Computed values

1. amorphous InGaZnO4 (cooled at 270 K/ps), Ga atom (bonded to 4 O; 3.91 Å from the defect) at an O vacancy holding two H (charge +2; as one H on metal and a hydroxyl; the missing O was bonded to 2 Ga and 1 Zn; nearest metals Ga at 1.8 Å, Zn at 1.9 Å, Ga at 2.4 Å, In at 2.8 Å and Zn at 3.6 Å): LAK on r²SCAN geometries (remark: such values missed their lab check; a learned potential made the glass; includes a lasting rearrangement of the glass; the sign means little, as η is near 1) nuclear quadrupole coupling constant C_Q of ⁷¹Ga -6.4 MHz